Calculated properties

polar tetragonal (P4mm) PbTiO₃(001) slab between the (001) faces of two short-circuited iron electrodes, thickness 17 cation planes, PbO on both faces, bcc Fe strained to fit the film, abrupt monodomain, plane 1 at the interface the polarization points away from by r2SCAN+rVV10 (remark: not checked against measurements) -> out-of-plane polar cation-anion offset in cation plane 13 0.40 Å, out-of-plane polar cation-anion offset in cation plane 14 0.31 Å, out-of-plane polar cation-anion offset in cation plane 15 0.38 Å, out-of-plane polar cation-anion offset in cation plane 16 0.33 Å, out-of-plane polar cation-anion offset in cation plane 17 0.19 Å